## K3Ir(CN)6 (Pbcn)
r²SCAN results
shortest C–N bond length: 1.16 Å
shortest Ir–C bond length: 2.01 Å
shortest K–N bond length: 2.79 Å

## Li3PaSn2S6 (C2/m)
r2SCAN shifted to the HSE06 gap results
RI at 589 nm (close to the ab-plane normal): 2.71
refractive index at 589 nm for light polarized at 3° to a: 3.11
index of refraction along b at a wavelength of 589 nm: 3.12

## VRh8Pt2 (P-1)
r²SCAN results
average partial charge on vanadium by Bader partitioning: 1.31 e
average partial charge on rhodium by Bader partitioning: -0.06 e
average partial charge on platinum by Bader partitioning: -0.42 e

## orthorhombic strontium yttrium selenide (SrY4Se6) (Cmcm)
r2SCAN+rVV10 results
ωp: 2.64 eV
Fermi velocity vF (rms): 4.85 ×10⁵ m/s
resistivity–mean free path product (ρλ): 36.3 ×10⁻¹⁶ Ω m²
minimum unscreened plasma frequency: 0.57 eV
highest plasma frequency ωp in any direction: 3.23 eV
ρ0λ along the best axis: 24.7 ×10⁻¹⁶ Ω m²

## CaSnV2O8 (C2/m), 119Sn Mössbauer spectrum
r²SCAN results
isomer shift (IS) at the Sn site relative to CaSnO3 or SnO2: 0.00 mm/s
Sn quadrupole splitting: -0.18 mm/s
Sn-site Vzz: 2.14 ×10²¹ V/m²
tin electric field gradient (EFG) asymmetry parameter: 0.39

## tetragonal V-Rh-Pd compound V5RhPd4 (P4/mmm)
r²SCAN results
orbital-resolved DOS at EF for V 3d (eV⁻¹ per V atom): 1.12
orbital-resolved DOS at EF for Rh 4d (eV⁻¹ per Rh atom): 0.26
orbital-resolved DOS at EF for Pd 4d (eV⁻¹ per Pd atom): 0.33

## tetragonal Mg-Al-Sn compound Mg4AlSn (P4/mmm)
r²SCAN results
reflectance at a wavelength of 450 nm: 68 %
reflectance at a wavelength of 550 nm: 59 %
reflectance at a wavelength of 633 nm: 51 %
reflectance at a wavelength of 650 nm: 48 %

## triclinic C16H12Br2CuN2O2 (P-1)
r2SCAN+rVV10 shifted to the HSE06 gap results
RI (long-wavelength limit): 1.91
electronic contribution to the dielectric constant: 3.66
real refractive index (589 nm): 2.00
long-wavelength birefringence: 0.587
589 nm birefringence: 0.672
Abbe value: 13

## orthorhombic Sr-In compound SrIn2 (Imma)
r²SCAN results
abs(CQ) for In: 44.7 MHz
maximum indium nuclear quadrupole resonance (NQR) frequency: 7.30 MHz

## TiZn2 Laves phase
r²SCAN results
reflectance at a wavelength of 450 nm: 50 %
reflectance at a wavelength of 550 nm: 53 %
reflectance at a wavelength of 633 nm: 57 %
reflectance at a wavelength of 650 nm: 57 %

## tetragonal strontium nickel rhodium arsenide (Sr2Ni3RhAs4) (P-4m2)
r²SCAN results
N(EF): 0.57 per eV per atom

## monoclinic Ag-Au-Ga compound Ag2Au2Ga3 (C2/m)
r²SCAN results
orbital-resolved DOS at EF for Ag 4d (eV⁻¹ per Ag atom): 0.037
orbital-resolved DOS at EF for Au 5d (eV⁻¹ per Au atom): 0.062
orbital-resolved DOS at EF for Ga 4s (eV⁻¹ per Ga atom): 0.062
orbital-resolved DOS at EF for Ga 4p (eV⁻¹ per Ga atom): 0.30

## tetragonal Cu-In compound CuIn5 (P4/mmm)
r²SCAN results
imaginary part of the interband dielectric function at 0.5 eV: 100
imaginary part of the interband dielectric function at 0.75 eV: 79
imaginary part of the interband dielectric function at 1 eV: 48
imaginary part of the interband dielectric function at 1.25 eV: 37
imaginary part of the interband dielectric function at 1.5 eV: 28
imaginary part of the interband dielectric function at 2 eV: 17

## monoclinic Y-Co-Ga compound Y4Co2Ga5 (P2/m)
r²SCAN results
calculated bandgap: 0.00 eV

## monoclinic Sr-Cu-Au compound Sr4Cu2Au5 (P2/m)
r²SCAN results
Cu-site Vzz: 5.27 ×10²¹ V/m²
copper electric field gradient (EFG) asymmetry parameter: 0.14
abs(CQ) for Cu: 28.0 MHz
maximum copper nuclear quadrupole resonance (NQR) frequency: 14.1 MHz

## orthorhombic palladium ruthenium telluride (Pd2RuTe2) (Ibam)
r²SCAN results
abs(CQ) for Ru: 42.2 MHz
maximum ruthenium nuclear quadrupole resonance (NQR) frequency: 11.7 MHz
Te-site Vzz: -11.0 ×10²¹ V/m²
tellurium electric field gradient (EFG) asymmetry parameter: 0.41

## TiV2Cr2 (Cmcm)
r²SCAN results
largest on-site spin moment (sphere-integrated): 2.10 Bohr magnetons

## Na2InPuBr8 (P2/m)
r2SCAN+rVV10 results
shortest In–Br bond length: 2.62 Å
shortest Pu–Br bond length: 2.80 Å
shortest Na–Br bond length: 2.86 Å

## HoCu3Mn4O12 (Im-3)
HSE06 results
remark: 4f levels left out
calculated bandgap: 0.00 eV

## RbNaYCl5 (C2/c)
r2SCAN+rVV10 results
me*: 2.10 mₑ

## TaSe3 (P21/m)
r2SCAN+rVV10 results
stiffness coefficient c44: 22.8 GPa
stiffness coefficient c55: 9.1 GPa
stiffness coefficient c66: 39.6 GPa
stiffness coefficient c15: -1.4 GPa
stiffness coefficient c25: -0.4 GPa
stiffness coefficient c35: 0.5 GPa

## Fe2(TeO3)3 (Pnma)
r2SCAN+U results
average partial charge on iron by Bader partitioning: 1.97 e
average partial charge on tellurium by Bader partitioning: 2.40 e
average partial charge on oxygen by Bader partitioning: -1.24 e

## cubic rhodium iridium silicide (RhIrSi) (F-43m)
r²SCAN results
orbital-resolved DOS at EF for Rh 4d (eV⁻¹ per Rh atom): 0.82
orbital-resolved DOS at EF for Ir 5d (eV⁻¹ per Ir atom): 0.92
orbital-resolved DOS at EF for Si 3p (eV⁻¹ per Si atom): 0.18

## Sr3Ga2N4 (C2/c)
r²SCAN results
E_form: -0.78 eV atom⁻¹

## cubic Ti-Co-Cu-Zn compound TiCoCuZn (F-43m)
r²SCAN results
largest on-site spin moment (sphere-integrated): 1.59 Bohr magnetons

## trigonal calcium actinium osmium oxide (CaAcOsO6) (P312)
HSE06 results
calculated minimum vertical gap between the valence and conduction bands: 0.90 eV

## monoclinic In3Te2Se2 (C2/m)
r2SCAN+rVV10 results
K0: 46 GPa

## cubic protactinium arsenide (PaAs) (Fm-3m)
r²SCAN results
reflectance at a wavelength of 450 nm: 39 %
reflectance at a wavelength of 550 nm: 27 %
reflectance at a wavelength of 633 nm: 25 %
reflectance at a wavelength of 650 nm: 27 %

## tetragonal In2ZrCl5F (I4mm)
r2SCAN+rVV10 shifted to the HSE06 gap results
lowest photon energy with direct absorption coefficient α_dir ≥ 1 μm⁻¹: 4.01 eV
calculated absorption onset energy minus bandgap: 0.63 eV
lowest photon energy with direct absorption coefficient α_dir ≥ 10 μm⁻¹: 4.32 eV
optical absorption coefficient for vertical transitions at a wavelength of 589 nm: 0.00 per μm
ideal solar cell efficiency for a 0.5 μm thick absorber with direct absorption only: 0.1 %

## tetragonal Sc-Mg compound ScMg4 (I4/m)
r²SCAN results
unscreened Drude plasma frequency ħω_p: 4.63 eV
lowest plasmon frequency: 11.18 eV
plasmonic figure of merit −ε′/ε″ at 633 nm: 0.38
absorptance averaged over the solar spectrum in the opaque limit: 30 %
fraction of daylight transmitted by a 10-nm-thick film: 23 %
width of the hyperbolic frequency range: 0.00 eV

## triclinic C14H10F3NO (P-1)
r2SCAN+rVV10 results
calculated bandgap: 3.11 eV

## monoclinic Pt(NH3)2(OH)2Cl2 (P2_1/m)
r2SCAN+rVV10 results
formation energy relative to the convex hull: 73 meV atom⁻¹
atomization energy per atom: 3.56 eV atom⁻¹
mass density: 3.58 g cm⁻³
energy of formation including the spin-orbit interaction: -0.716 eV atom⁻¹